hexagonal PrO(NO3) [P-62c], (10-10) surface; HSE06, with the vacuum from r2SCAN (remark: 4f levels left out); ionisation energy by HSE06 at the most stable face 5.88 eV
Cs2Te [Pnma], (001) surface; HSE06, as a correction to r2SCAN+rVV10 (remark: edges about 0.7 eV deeper on a face of like energy); ionisation energy by HSE06 at the most stable face 3.26 eV; electron affinity by HSE06 0.61 eV [expt.: Cs2Te (Pnma): ionisation energy = 3.5 eV (photoemission threshold, Eg + Ea), electron affinity = 0.2 eV (p-type)]
Zn8SnS8Cl4 [P-42m], (001) surface; HSE06, as a correction to r2SCAN+rVV10; ionisation energy by HSE06 at the most stable face 7.64 eV; electron affinity by HSE06 4.53 eV
triclinic HgCdZn(SH)S2Cl (001) surface [P-1]; HSE06, as a correction to r2SCAN+rVV10 (remark: about 1.2 eV less on a face of like energy); ionisation energy by HSE06 at the most stable face 7.59 eV; electron affinity by HSE06 5.08 eV
monoclinic K2Sr8Te9 (113) surface [P2/m]; HSE06, as a correction to r2SCAN+rVV10 (remark: about 0.4 eV more on a face of like energy); ionisation energy by HSE06 at the most stable face 4.59 eV; electron affinity by HSE06 2.56 eV
Li2CdSnS4 [C2/m], (001) surface; HSE06, as a correction to r2SCAN+rVV10; ionisation energy by HSE06 at the most stable face 6.82 eV; electron affinity by HSE06 4.09 eV
monoclinic Na2SeS4 (001) surface [P2_1/c]; HSE06, as a correction to r2SCAN+rVV10; ionisation energy by HSE06 at the most stable face 5.64 eV; electron affinity by HSE06 3.48 eV
tetragonal Hg2InGaAl2S8 (102) surface [P-4]; HSE06, as a correction to r2SCAN+rVV10 (remark: a learned potential puts a cut that couldn't be used 0.09 J/m² lower); ionisation energy by HSE06 at the most stable face 7.21 eV; electron affinity by HSE06 4.19 eV
RaTe3O9 [P21/m], (001) surface; HSE06, as a correction to r2SCAN; ionisation energy by HSE06 at the most stable face 6.36 eV; electron affinity by HSE06 3.14 eV
rhombohedral Rb2Sr8Te9 (0001) surface [R-3m]; HSE06, as a correction to r2SCAN+rVV10; ionisation energy by HSE06 at the most stable face 1.18 eV; electron affinity by HSE06 -1.14 eV
orthorhombic Sr3ONF (001) surface [Pnma]; HSE06, as a correction to r2SCAN; ionisation energy by HSE06 at the most stable face 3.12 eV; electron affinity by HSE06 0.20 eV
Ag2SiS3 [C2/m], (11-1) surface; HSE06, as a correction to r2SCAN+rVV10; ionisation energy by HSE06 at the most stable face 6.50 eV; electron affinity by HSE06 4.03 eV
beta-AgI [P63mc], (11-20) surface; HSE06, as a correction to r2SCAN+rVV10; ionisation energy by HSE06 at the most stable face 6.36 eV; electron affinity by HSE06 3.83 eV
trigonal La2SiF2 (0001) surface [P-3m1]; HSE06, as a correction to r2SCAN+rVV10; ionisation energy by HSE06 at the most stable face 2.52 eV; electron affinity by HSE06 2.03 eV
Ac2GaN3 [Cmcm], (112) surface; HSE06, as a correction to r2SCAN+rVV10 (remark: about 1.4 eV more on a face of like energy; the crystal distorts in a learned potential); ionisation energy by HSE06 at the most stable face 3.22 eV; electron affinity by HSE06 1.21 eV
triclinic LiBa2Mg2Al5N8 (01-1) surface [P-1]; HSE06, as a correction to r2SCAN; ionisation energy by HSE06 at the most stable face 2.92 eV; electron affinity by HSE06 -0.64 eV
InNHCl [Pmn21], (010) surface; HSE06, as a correction to r2SCAN+rVV10; ionisation energy by HSE06 at the most stable face 7.47 eV; electron affinity by HSE06 4.34 eV
CsSH [Pnna], (001) surface; HSE06, as a correction to r2SCAN (remark: about 0.3 eV more on a face of like energy); ionisation energy by HSE06 at the most stable face 4.95 eV; electron affinity by HSE06 0.37 eV
orthorhombic RbLiO (001) surface [Pnma]; HSE06, as a correction to r2SCAN; ionisation energy by HSE06 at the most stable face 2.57 eV; electron affinity by HSE06 -1.22 eV
monoclinic In2P2Se3S5 (001) surface [Cm]; HSE06, as a correction to r2SCAN+rVV10; ionisation energy by HSE06 at the most stable face 6.48 eV; electron affinity by HSE06 4.38 eV